{"compound": "Rb2NaAgTiSe4", "space_group": "C222", "method": "DFT (LDA)", "remark": "doubtful: the cell and its end members may not have kept one structure", "energy of mixing ΔE_mix (reference states: Rb2Ag2TiSe4 and Rb2Na2TiSe4, both in space group C222) [meV per atom]": -8.235}